Computed values

When the gas-phase reaction CrO2(OEt)2 → CrO2(OEt) + OEt is calculated with ωB97M-V//PBE0-D3(BJ) (remark: not checked against measurements; unsure, as CCSD(T) disagrees), the BDE_298 is 270.7 kJ mol⁻¹, the reaction Gibbs energy, ΔrG, at T = 298 K and p = 1 bar is 207 kJ mol⁻¹, the reaction Gibbs energy, ΔrG, at T = 500 K and p = 1 bar is 163 kJ mol⁻¹ and the reaction Gibbs energy, ΔrG, at T = 700 K and p = 1 bar is 120 kJ mol⁻¹.
When the reaction SiI3OH* → SiI2OH* + I* on Si-terminated tetragonal MoSi2(112) is calculated with RPBE//rev-vdW-DF2, the apparent activation energy relative to the gas-phase reactant is 0.41 eV.